Calculations on CrVO4-type FePO4 (+2% (001) biaxial strain) with PET-OMat-S (machine-learned potential) yield an energy relative to the unstrained cell of 7.369 meV/atom and a mean in-plane stress, positive in tension of 5.154 GPa.